DFT results

α-cristobalite SiO2(101) with 4.9 single silanols per nm², after adding 2.5 HF per nm², one impact of a neutral 50 eV Ar atom, incident along the normal, aimed at a point 0.1 Å from the highest Si atom, on a line that passes 0.65 Å from F 0.4 Å above the top and 0.10 Å from Si 1.1 Å below the top, slab at 0 K; r2SCAN molecular dynamics (remark: not checked against measurements; one trajectory, not a mean); exit angle of the scattered Ar from the surface normal: 41 °; total scattering angle of reflected Ar with respect to the incident beam direction: 139 °
the reaction Cu(hfac)2* → Cu(hfac)* + hfac* on Al-terminated θ-CuAl2(001) precovered with 21.9 Cu per nm², 1.83 nm² cell, hfac: hexafluoroacetylacetonate; harmonic transition-state theory on RPBE//rev-vdW-DF2 (remark: the surface itself rearranges; the layer rearranges into a lower form than its reference; it may split as it lands; counts from the reactant's rearranged layer; the layer is metastable; only an estimate, as no saddle converged; may be too fast, as any rise to the separated fragments isn't counted); log10 of the forward rate constant in s⁻¹ at 200 °C: 2.2; log10 of the forward rate constant in s⁻¹ at 300 °C: 3.9; log10 of the forward rate constant in s⁻¹ at 400 °C: 5.2
monoclinic hafnia (space group P2<sub>1</sub>/c), Sc–C defect pair (Sc<sub>Hf</sub>–C<sub>O</sub>), charge +2, spin 1/2, on the O site with 3 Hf at a mean 2.08 Å, about C1 symmetry, nucleus: Hf with 7 O at 2.07 to 2.21 Å, 2.9 Å from the atom with the most spin; r2SCAN on HSE06 geometries (remark: the isotropic part lacks core polarization); A<sub>iso</sub>(¹⁷⁷Hf): 18.0 MHz; dipolar ¹⁷⁷Hf hyperfine coupling constant T (A∥ = a<sub>iso</sub> + 2T): 1.91 MHz
ZnF<sub>2</sub>(110) plus one ZnF<sub>2</sub> unit, ligand transfer F* + SiCl2(CH3)2 → Cl* + SiFCl(CH3)2, which hands Cl to the added Zn atom (originally bonded to 5 F), 1.65 nm² cell; ωB97M-V//r2SCAN+rVV10 (remark: not checked against measurements); E<sub>ads</sub> before reaction (negative = bound): -1.00 eV; final-state energy before desorption, relative to the separated reactants: -1.79 eV; energy of the separated products relative to the separated reactants, in the most stable surface configuration found: -0.88 eV